Computed values

With hybrid DFT (HSE06), we obtain for W on In's site in zinc-blende InP [F-43m] (neutral, 1 unpaired electron) (remark: from a small supercell, whose images affect the defect strongly) a distance from W to P (the 4 nearest P) of 2.37 Å and a stretching force constant between W and P (the 4 nearest P) of 9.5 eV/Å².